Simulation summary

Compound	System	Theory	Remark	²⁷Al Fermi contact coupling A_iso [MHz]	b(²⁷Al) = (A_∥ − A_iso)/2 [MHz]
corundum (aluminum(III) oxide)	hafnium incorporated on the aluminum sublattice next to an oxygen vacancy, charge 0, spin 1/2, about C1 symmetry, nucleus: Al with 5 O at 1.81 to 2.02 Å, 2.69 Å from the atom with the most spin	r2SCAN on HSE06 geometries	the isotropic part lacks core polarization	208	15.8
w-aluminium nitride	yttrium incorporated on the aluminum sublattice next to an aluminum vacancy, charge -2, spin 1/2, about Cs symmetry, nucleus: Al with 4 N at 1.86 to 1.92 Å, 1.86 Å from the atom with the most spin, mean of 2 alike	HSE06	the isotropic part lacks core polarization	-28.3	0.85